Calculations on ZrSrP2 in R-3m, no. 166 with DFT-r2SCAN yield an E_form of -1.43 eV atom⁻¹.

Calculations on Zr8Fe8Ca12GeSi3O48 in I-4, no. 82 with r²SCAN+U yield a B0 of 126 GPa.

With r²SCAN+rVV10, we obtain for GaSr2 in Pnma, no. 62 an energy barrier for interlayer sliding of 6.45 meV Å⁻² and an interlayer sliding barrier (at the harder gap if there are two) of 6.45 meV Å⁻².

With DFT-r2SCAN, we obtain for YTh5 in Cmmm a calculated bandgap energy of 0.00 eV.